crystal  case  functional  result
gaseous Zr(NMe2)(OH)2  name: (dimethylamido)dihydroxozirconium  ωB97M-V//ωB97X-D3(BJ)  Zr 4d weight in the hole orbital created by vertical ionization 63 %; Zr 5s weight in the hole orbital created by vertical ionization 34 %; RMS radius of the vertically ionized orbital 1.7 angstrom
gaseous ZrCp2  name: bis(cyclopentadienyl)zirconium  ωB97M-V//ωB97X-D3(BJ)  Zr 4d weight in the hole orbital created by vertical ionization 78 %; C 2p weight in the hole orbital created by vertical ionization 19 %; RMS radius of the vertically ionized orbital 1.8 angstrom